Calculated properties

rev-vdW-DF2 gives the band of the skeletal bend at B bonded to two F and Mo (the higher in wavenumber of 2 such; one mode per cell) at the reacting site before the step F* + BF2* → BF3 (earlier: BF3 dissociates at its bond to F) on bare (110)-oriented Mo (1.1 nm² supercell) (remark: such values missed their lab check in r2SCAN+rVV10) a wave number (harmonic) of 529 cm⁻¹.

HSE06 at r²SCAN's lattice gives the C_{As}–Si_{Al} center in zinc-blende AlAs (F-43m, no. 216) (charge 0, C3v symmetry, local vibrational mode: the 2nd highest of 5 found about its light atoms, 2-fold degenerate) (remark: further local modes may be missing) an ω_harm (64-site cell, 1 k-point) of 566 cm⁻¹.

rev-vdW-DF2 gives the band of the bend of OH bonded to Si (one mode per cell) at the reacting site after the step O-SiH3* + H2O → O-SiH2(OH)* + H2 (earlier: SiH3(NiPr2) binds at O-H and loses NiPr2 as HNiPr2) on amorphous InGaZnO4 with 6.9 OH per nm² (1.2 nm² cell) (remark: such values missed their lab check in r2SCAN+rVV10; one small patch, and a learned potential made the glass; the product may have lower forms) a wave number (harmonic) of 1183 cm⁻¹.

rev-vdW-DF2 gives the band of the symmetric N-H stretch of hydrogen-bonded NH2 bonded to Si (one mode per cell) at the reacting site after the step N-H* + SiMe3(NMe2) → N-SiMe3* + HNMe2 on NH2/NH-terminated β-Si3N4(10-10) (4.5 NH2 nm⁻², 4.5 NH nm⁻²) (1.3 nm² supercell) (remark: such values missed their lab check in r2SCAN+rVV10; the product may have lower forms) a wave number (harmonic) of 3313 cm⁻¹.

rev-vdW-DF2 predicts that the band of the Si-O stretch of OH bonded to Hf and Si (one mode per cell) at the reacting site before the step O-HfI3* + H → O-HfI2* + HI (earlier: HfI4 binds at O-H and loses I as HI) on Q³ α-cristobalite SiO2(101) surface (4.9 SiOH nm⁻²) (1.6 nm² supercell) (remark: such values missed their lab check in r2SCAN+rVV10; less sure, as it couples to atoms that were held) has a wave number (harmonic) of 788 cm⁻¹.

rev-vdW-DF2 predicts that the band of the skeletal bend at N bonded to two C and two Rh (mixed with the skeletal bend at Rh bonded to N and 9 Rh; the lower in wavenumber of 2 such; one mode per cell) at the reacting site before the step NMe2* + H* → HNMe2 (earlier: HNMe2 dissociates at a bond to H) on bare (111)-oriented Rh (1.0 nm² supercell) (remark: such values missed their lab check in r2SCAN+rVV10) has a wave number (harmonic) of 298 cm⁻¹.

r²SCAN predicts that Be on Ga's site next to a vacancy of Sb in zinc-blende GaSb (F-43m) (charge 0, Cs symmetry, local vibrational mode: the 2nd highest of 3, mainly a stretch of Sb-Be) has a wave number within the harmonic approximation of 512 cm⁻¹ and an ω_harm (64-site cell, 1 k-point) of 515 cm⁻¹.

HSE06 at r²SCAN's lattice predicts that the B_{C}–H_{i} center in 3C-SiC (F-43m, no. 216) (3C polytype, charge 0, C2v symmetry, local vibrational mode: the highest of 3, mainly a stretch of B-H) has a wave number within the harmonic approximation of 2594 cm⁻¹.

r²SCAN predicts that Ge on Ga's site next to P on N's site in wurtzite GaN (P63mc) (charge +1, Cs symmetry, local vibrational mode: the 3rd highest of 3, in a phonon gap) (remark: its lab check passed, but had no case like this) has a wave number within the harmonic approximation of 466 cm⁻¹.

r²SCAN+rVV10 gives the band of the bend of OH bonded to two Hf (the highest in wavenumber of 4 such; one mode per cell) at the reacting site after the step O-H* + MoO2Cl2 → O-MoO2Cl* + HCl on a-HfO2 with 6.7 surface OH sites per nm² (1.2 nm² supercell) (remark: such values missed their lab check in r2SCAN+rVV10; one small patch, and a learned potential made the glass; the product may have lower forms) a wave number (harmonic) of 905 cm⁻¹ and a harmonic wavenumber ν̃ of the deuterated analogue (D instead of H) of 671 cm⁻¹.

rev-vdW-DF2 gives the band of the symmetric Sn-H stretch of SnH3 bonded to Si (one mode per cell) at the reacting site after the step SnH4(g) → SnH3* + H* (at two bonded surface atoms (bare Si and bare Si)) on otherwise H-passivated (110) surface of Si (1.3 nm² supercell) (remark: the product may have lower forms) a wave number (harmonic) of 1814 cm⁻¹.

r²SCAN predicts that the N_{O}–Zn_{Ga} center in beta-Ga2O3 (C2/m, no. 12) (charge +2, at a 4-fold site of Ga and a 3-fold site of O, C1 symmetry, local vibrational mode: the only one, mainly a stretch of O-N) (remark: its lab check passed, but had no case like this) has a wave number within the harmonic approximation of 1310 cm⁻¹, a harmonic vibrational frequency with the defect's ¹⁴N replaced by ¹⁵N of 1285 cm⁻¹ and a harmonic vibrational frequency with ¹⁸O substituted for ¹⁶O at an O site 1.27 Å from the defect N atom of 1277 cm⁻¹.